Simulation summary

Mg3CdO4 in Imm2 was studied in r²SCAN, where its enthalpy of formation equals -2.46 eV per atom. Within r²SCAN, TaTi3C2N2 in P-6m2, no. 187 is found to have an enthalpy of formation of -1.26 eV per atom. Ru2RhNiAl4 in Pmm2 was studied in MACE-MPA-0 (machine-learned potential), where its enthalpy of formation equals -0.80 eV per atom. Within r²SCAN, ordered Zn0.25Mg0.75S0.75Se0.25 in R3m, no. 160 is found to have an enthalpy of formation of -1.42 eV per atom. Within r²SCAN, Hg3AsClI2 in Pm, no. 6 is found to have an enthalpy of formation of -0.42 eV per atom. Within HSE, Li2TiCrS4 in P2/m, no. 10 is found to have an enthalpy of formation of -1.44 eV per atom. Within r²SCAN+D3(BJ)-ATM, KRbLaYTe4 in P2/m, no. 10 is found to have an enthalpy of formation of -1.71 eV per atom. Within r²SCAN, LaZnAs in P63/mmc, no. 194 is found to have an enthalpy of formation of -0.97 eV per atom. ordered GeS0.25Se0.5Te0.25 in P2/m, no. 10 was studied in r²SCAN, where its enthalpy of formation equals -0.07 eV per atom. Li2CdSnBr6 in R3 was studied in GGA-PBEsol, where its enthalpy of formation equals -1.21 eV per atom. Within PET-OMAD-S (machine-learned potential), NaYRuH6 in F-43m, no. 216 is found to have an enthalpy of formation of -0.55 eV per atom. Within GGA-PBEsol, MoPt8 in I4/mmm is found to have an enthalpy of formation of -0.20 eV per atom. SrMg6Y in P4/mmm, no. 123 was studied in r²SCAN+SOC, where its enthalpy of formation equals -0.01 eV per atom. Sn3C in P-3m1 was studied in HSE, where its enthalpy of formation equals 0.61 eV per atom. TiV3C2 in P3m1, no. 156 was studied in SevenNet-0 (machine-learned potential), where its enthalpy of formation equals -0.54 eV per atom. Sc2HfN3 in Immm, no. 71 was studied in BEEF-vdW, where its enthalpy of formation equals -1.90 eV per atom.